Li2TaNbO6 (lithium tantalum niobium oxide) in Amm2, no. 38, (010)-oriented surface, 6.6 Å thick film by GGA-PBEsol => E_surf 0.1 J/m^2
ScAlO3 (scandium aluminum oxide) in C2/m, no. 12, (100)-oriented surface, 10.6 Å thick film by SevenNet-l3i5 (machine-learned potential) => E_surf 1.5 J/m^2
LiFeAs (lithium iron arsenide) in P4/nmm, no. 129, (100)-oriented surface, 5.7 Å thick film by PET-OMat-S (machine-learned potential) => E_surf 1.0 J/m^2
NbC in P63/mmc, (10-10) surface, 8.0 Å film by GGA-PBE (remark: doubtful: it includes the strain energy of another functional's geometry) => E_surf 2.5 J/m^2 [experiment: NbC (Fm-3m): mean surface energy = 2.35 J/m²]
YGaAlN3 in P21, (100) surface, 15.3 Å film by SevenNet-0 (machine-learned potential) => E_surf 1.4 J/m^2
NiCuAl2 intermetallic in P4/mmm, no. 123, (110)-oriented surface, 6.1 Å thick film by GGA-PBE (remark: doubtful: it includes the strain energy of another functional's geometry) => E_surf 1.2 J/m^2
Li2MnO2F in Cc, no. 9, (010)-oriented surface, 8.7 Å thick film by GGA-PBEsol => E_surf 1.2 J/m^2
Ta2O5 (tantalum oxide) in Cmmm, no. 65, (010)-oriented surface, 6.5 Å thick film by GGA-PBEsol => E_surf 0.8 J/m^2
Fe3Ni in Cmmm, (010) surface, 5.8 Å film by GGA-PBEsol => E_surf 2.6 J/m^2
CuS (copper sulfide) in Cmcm, no. 63, (001)-oriented surface, 21.1 Å thick film by LDA => E_surf 0.8 J/m^2
AlSb (aluminum antimonide) in F-43m, no. 216, (110)-oriented surface, 13.2 Å thick film by PW91 (remark: doubtful: it includes the strain energy of another functional's geometry) => E_surf 0.6 J/m^2
ilmenite-type ZnSnO3 in R-3, no. 148, (0001)-oriented surface, 9.4 Å thick film by PET-OMAD-S (machine-learned potential) => E_surf 0.5 J/m^2